Computed values

GaHf<sub>5</sub>Sb<sub>3</sub> (P6<sub>3</sub>/mcm, no. 193), substitutional tin impurity at the antimony site, 1 in 12 | hybrid DFT (HSE06) | mean density of states in a window of roughly ±0.4 eV centred on E<sub>F</sub>: 0.319 states/eV per atom
In<sub>5</sub>AgY<sub>3</sub> (P31m, no. 157), neutral yttrium-site vacancy, 27-atom cell, from the pure elements | DFT (r2SCAN) | energy of formation: 2.42 eV
Al<sub>3</sub>InPAs<sub>3</sub> (P3m1, no. 156), neutral interstitial hydrogen atom, 48-atom cell, from the pure elements | DFT (r2SCAN) | energy of formation: 2.01 eV
NiCo<sub>4</sub>(001) slab (Immm, no. 71), 6.1 Å film | hybrid DFT (HSE06) | calculated E<sub>gap</sub>: 0.00 eV
cubic perovskite FeSrO<sub>3</sub> (Pm-3m, no. 221), neutral native oxygen interstitial, 35-atom cell | DFT (r2SCAN) | maximum atomic displacement in the host lattice: 0.673 Å
Al<sub>3</sub>GaN<sub>2</sub>Sb<sub>2</sub> (Cmm2, no. 35), substitutional germanium impurity at the antimony site, 1 in 8 | DFT (PBEsol) | substitution energy E<sub>sub</sub>: 0.22 eV
IrRhIn2 (P4/mmm) | DFT (r2SCAN) | cell length a: 4.591 Å | c: 3.151 Å
ZnMnCr<sub>2</sub>F<sub>8</sub> (C2/m, no. 12) | r²SCAN+rVV10 (remark: not the ground state) | largest local magnetic moment (spin contribution): 4.377 μ_B
Rh<sub>6</sub>Sc<sub>2</sub>B (Fm-3m, no. 225), neutral rhodium antisite on the scandium site, 36-atom cell, from the pure elements | AM05 (remark: doubtful: it includes the strain energy of another functional's geometry) | energy of formation: 3.54 eV
Ir<sub>8</sub>W (I4/mmm, no. 139), substitutional silver impurity at the iridium site (next to 11 Ir and 1 W), 1 in 24 | hybrid DFT (HSE06) | mean density of states in a window of roughly ±0.4 eV centred on E<sub>F</sub>: 0.553 states/eV per atom
Cu3VSe4 (P-43m), Ni substituting for Cu, 1 in 12 | DFT (PBEsol) | substitution energy E<sub>sub</sub>: 0.24 eV
Rh<sub>3</sub>GeBi<sub>2</sub>(100) slab (Cmc2<sub>1</sub>, no. 36), 17.4 Å film | HISS (remark: doubtful: it includes the strain energy of another functional's geometry) | surface energy: 0.88 J/m²
InPd<sub>2</sub>Zr, slab cut parallel to the (110) plane, about 7 Å thick | hybrid DFT (HSE06) | mean density of states in a window of roughly ±0.2 eV centred on E<sub>F</sub>: 0.411 states/eV per atom
Y<sub>2</sub>CaTe<sub>3</sub>(11-20) slab (P-3m1, no. 164), 10.9 Å film | vdW-DF2 (remark: doubtful: it includes the strain energy of another functional's geometry) | surface energy: 0.65 J/m²
Mg3WRh4 (I4/mmm), neutral Rh vacancy, 32-atom cell | DFT (r2SCAN) | mean density of states in a window of roughly ±0.4 eV centred on E<sub>F</sub>: 0.410 states/eV per atom
In<sub>2</sub>Ag<sub>3</sub>La(10-10) slab (P6<sub>3</sub>/mmc, no. 194), 12.4 Å film | DFT (PBEsol) | surface energy: 0.96 J/m²